First-principles data

Calculations on trigonal HfNi2As2 (space group No. 164) with PET-OMat-S (machine-learned potential) yield a c44 of 3.51 GPa and a Poisson's ratio (Voigt–Reuss–Hill average) of 0.440.
With PET-MAD-S 1.6 (machine-learned potential), we obtain for tetragonal Ti5AgAl4 (space group No. 123) a c44 of 100.7 GPa, a Poisson's ratio (Voigt–Reuss–Hill average) of 0.262, a longitudinal acoustic velocity (polycrystalline average) of 6.464 km/s, a polycrystalline shear wave velocity of 3.672 km/s and a θD from elastic constants of 480.2 K.
Calculations on rhombohedral VTa4 (space group No. 166) with PET-OMAD-S (machine-learned potential) yield a c44 of 31.56 GPa, a Poisson's ratio (Voigt–Reuss–Hill average) of 0.422, a longitudinal acoustic velocity (polycrystalline average) of 3.716 km/s, a polycrystalline shear wave velocity of 1.365 km/s and a θD from elastic constants of 180.2 K.
With PET-OMAD-S (machine-learned potential), we obtain for cristobalite-type BPO4 (space group I-4) (at 4 GPa) a c44 of 74.84 GPa, a Poisson's ratio (Voigt–Reuss–Hill average) of 0.152, a longitudinal acoustic velocity (polycrystalline average) of 7.217 km/s, a polycrystalline shear wave velocity of 4.622 km/s and a θD from elastic constants of 702.1 K.
With PET-OMAD-S (machine-learned potential), we obtain for SrPtGa2Si (space group I4mm) a c44 of 45.98 GPa, a Poisson's ratio (Voigt–Reuss–Hill average) of 0.309, a longitudinal acoustic velocity (polycrystalline average) of 4.127 km/s, a polycrystalline shear wave velocity of 2.169 km/s and a θD from elastic constants of 268.6 K.
Calculations on trigonal Hg6SSe2Te3 (space group No. 156) with Stillinger-Weber (force field) yield a c44 of 15.02 GPa, a Poisson's ratio (Voigt–Reuss–Hill average) of 0.348, a longitudinal acoustic velocity (polycrystalline average) of 2.927 km/s, a polycrystalline shear wave velocity of 1.414 km/s and a θD from elastic constants of 151.9 K.
Calculations on rhombohedral PbCrF6 (space group No. 148) with SevenNet-0 (machine-learned potential) (remark: doubtful: it relaxed to a cell whose proportions differ from the given one's by over 8%) yield a c44 of 17.68 GPa, a Poisson's ratio (Voigt–Reuss–Hill average) of -0.003, a longitudinal acoustic velocity (polycrystalline average) of 2.294 km/s, a polycrystalline shear wave velocity of 1.625 km/s and a θD from elastic constants of 200.2 K.
Calculations on tetragonal Mg2AuSn (space group No. 123) with PET-MAD-S 1.6 (machine-learned potential) yield a c44 of 15.18 GPa, a Poisson's ratio (Voigt–Reuss–Hill average) of 0.367, a longitudinal acoustic velocity (polycrystalline average) of 3.294 km/s, a polycrystalline shear wave velocity of 1.511 km/s and a θD from elastic constants of 185.7 K.
Calculations on cubic SrCaAu2 (space group No. 225) with PBEsol yield a c44 of 20.18 GPa, a direction-averaged Drude plasma frequency of 6.097 eV, a direction-averaged resistivity scaling figure of merit (ρ0λ) of 10.31 10⁻¹⁶ Ω m², a Poisson's ratio (Voigt–Reuss–Hill average) of 0.329, a longitudinal acoustic velocity (polycrystalline average) of 2.958 km/s and a polycrystalline shear wave velocity of 1.493 km/s.
Calculations on tetragonal BeCu2SnTe4 (space group No. 82) with MACE-MPA-0 (machine-learned potential) yield a c44 of 28.55 GPa, a Poisson's ratio (Voigt–Reuss–Hill average) of 0.305, a longitudinal acoustic velocity (polycrystalline average) of 3.666 km/s, a polycrystalline shear wave velocity of 1.943 km/s and a θD from elastic constants of 213.4 K.
With PET-OMAD-S (machine-learned potential), we obtain for tetragonal LiCaBN2 (space group No. 119) a c44 of 5.71 GPa, a Poisson's ratio (Voigt–Reuss–Hill average) of 0.402, a longitudinal acoustic velocity (polycrystalline average) of 6.609 km/s, a polycrystalline shear wave velocity of 2.674 km/s and a θD from elastic constants of 358.4 K.
Calculations on rhombohedral RbClF6 (space group No. 166) with PET-MAD-S 1.6 (machine-learned potential) yield a c44 of 2.20 GPa, a Poisson's ratio (Voigt–Reuss–Hill average) of 0.342, a longitudinal acoustic velocity (polycrystalline average) of 3.050 km/s, a polycrystalline shear wave velocity of 1.495 km/s and a θD from elastic constants of 200.4 K.